First-principles data

Zn at the coincidence interface of Cu(111) with Al-terminated wurtzite AlN(0001), one solute atom per 0.72 nm², matched at 13:9 surface cells, rotated by 13.9°, AlN strained by -2.2% and -2.2%
functional: DFT-r2SCAN
remark: not checked against measurements; an idealized interface, with no sites tried inside the AlN; the conductor would break within itself first; includes a transfer of charge that parted faces wouldn't have
free-surface segregation energy from a substitutional site in bulk Cu (negative if bound) (solute on the AlN fracture surface): 0.35 eV

Y at the coincidence-site-lattice interface Cu(111)/bcc Ta(110), one solute atom per 0.78 nm², matched at 14:10 surface cells, rotated by 10.2°, Ta strained by 3.1% and -2.7%
functional: DFT-r2SCAN
remark: not checked against measurements; an idealized interface, with no sites tried inside the Ta; the conductor would break within itself first
free-surface segregation energy from a substitutional site in bulk Cu (negative if bound) (solute on the Ta fracture surface): -1.24 eV

Ar at the fcc Cu Σ5 (310)[001] symmetric tilt GB, one solute atom per 0.81 nm²
functional: DFT-r2SCAN
remark: not checked against measurements
free-surface segregation energy from a substitutional site in bulk Cu (negative if bound) (solute left where the cleavage finds it): -5.50 eV